Simulation summary

## orthorhombic Hg₂SeTe [Pmc2₁], (0 1 0) slab, 7.7 Å film
PBE+D4 results
VBM depth below vacuum: 4.87 eV

## Sc3AlN4 [C2/m], (010) surface, 4.7 Å film
DFT-PBE results
VBM depth below vacuum: 3.62 eV